First-principles data

compound; symmetry; method; result
Au₂GeO₃; Imm2; RPA@r²SCAN; formation energy per atom -0.56 eV per atom
Co3Ni; P4/mmm; DFT-LDA; "magnetocrystalline anisotropy energy (MAE, easy axis positive) 0.003 meV per atom; uniaxial magnetocrystalline anisotropy constant Ku (positive for easy axis) 0.044 MJ/m³; mL (most magnetic element) 0.070 μ_B; VRH Poisson's ratio 0.294; longitudinal wave velocity of the polycrystalline aggregate 6.712 km/s; vt (polycrystal) 3.626 km/s"